DFT results

formula; space group; system; method; theoretical widest gap in the density of states around EF [eV]; theoretical HOMO-LUMO gap [eV]
sodium hexafluoroaluminate; P21/c, monoclinic; neutral F vacancy (V(F)) (site 1 of 3), 40-atom cell; r2SCAN; 5.561; 1.361